When the reaction 12 Al(CH3)2Cl(g) + ScI3(g) → Al3Sc(s) + 6 Al(CH3)Cl2(g) + 3 AlI(g) + 18 CH3(g) is calculated with r²SCAN+rVV10//rev-vdW-DF2 (remark: this method missed its lab check, putting depositions too far uphill), the reaction energy (electronic) is 35.14 eV, the free energy of reaction, ΔGr, at 200 °C and a partial pressure of 1 bar for each gas is 24.95 eV, the free energy of reaction, ΔGr, at 300 °C and a partial pressure of 1 bar for each gas is 23.17 eV and the free energy of reaction, ΔGr, at 400 °C and a partial pressure of 1 bar for each gas is 21.40 eV. We ran DFT-r2SCAN on the nitrogen-nitrogen pair (NO–NO) in cuprite copper(I) oxide (charge state -1, D2d symmetry) and found that its mean N–Cu bond length over 4 bonds for the other of the two N atoms in the defect is 1.804 Å, its mean N–Cu distance (one N of the defect pair to 4 Cu neighbours) is 1.803 Å and its total spin magnetic moment is 1 Bohr magnetons.